{"formula": "wurtzite zinc(II) sulfide", "xc": "HSE06@PBE", "calculated E_gap [eV]": 3.2, "experiment": "band gap 3.91 eV (2H, 2 K, gap at Gamma)"}